Computed values

hybrid DFT (HSE06) gives ScAuIn₅ (P4/mmm, tetragonal) an E_form of -0.25 eV per atom.
TM gives Ti₂VZn (P4/mmm, tetragonal) (remark: doubtful: it includes the strain energy of another functional's geometry) an E_form of -0.08 eV per atom.